Simulation summary

Sn5Sr3 (Cmcm, #63), (110) face; r²SCAN; surface energy 0.51 J/m2
GdPdBi (F-43m), (310) surface; r²SCAN; surface energy 1.11 J/m2
Mo2ScO6 (P42/mnm, #136), (211) face; r²SCAN; surface energy 1.14 J/m2
beta-Nb2C (P-31m), (11-21) surface; r²SCAN; surface energy 2.70 J/m2
Ti5VC6 (C2/m), (10-1) surface; r²SCAN; surface energy 1.64 J/m2
Ga3CoEr2 (P63/mmc, #194), (0001) face; r²SCAN; surface energy 1.49 J/m2
Os2Ta2Tb (I4/mmm, #139), (101) face; r²SCAN; surface energy 2.30 J/m2
Hf4CaSr3O12 (P4/mmm, #123), (102) face; r²SCAN; surface energy 1.37 J/m2
rocksalt silver monofluoride, (311) face; r²SCAN; surface energy 0.42 J/m2
Cr2Nb2C3 (C2/m, #12), (31-1) face; r²SCAN+rVV10; surface energy 2.21 J/m2
CNSOF5 (Pnma, #62), (102) face; r²SCAN+rVV10; surface energy 0.12 J/m2
ScTe2 (Immm), (011) surface; r²SCAN+rVV10; surface energy 0.38 J/m2
TiSnO4 (Cmmm), (110) surface; r²SCAN+U; surface energy 1.25 J/m2
Rh3Ni (Pm-3m, #221), (111) face, non-spin-polarized; r²SCAN; surface energy 2.12 J/m2
InMgCuTe3 (I-42d, #122), (106) face; r²SCAN; surface energy 0.40 J/m2
Bi4Au2K (P42/mnm, #136), (310) face; r²SCAN+rVV10; surface energy 0.49 J/m2
wolframite-type gallium orthotantalate, (11-1) face; r²SCAN; surface energy 1.04 J/m2
Sn2ZrO6 (Pbcn, #60), (010) face; r²SCAN; surface energy 1.51 J/m2
MgGd3O (Pm-3m, #221), (221) face; r²SCAN; surface energy 1.00 J/m2
FeAsS (P21/c), (11-1) surface, no spin; r²SCAN+rVV10; surface energy 1.80 J/m2
GaO (gallium(II) oxide) (Imm2, #44), (132) face; r²SCAN; surface energy 1.18 J/m2
Ga5Ag2Mg4 (P2/m, #10), (10-2) face; r²SCAN; surface energy 0.83 J/m2
Al2MgGeN4 (Pmn21, #31), (110) face; r²SCAN; surface energy 2.06 J/m2
TlAs (C2/m, #12), (201) face; RPBE; surface energy 0.04 J/m2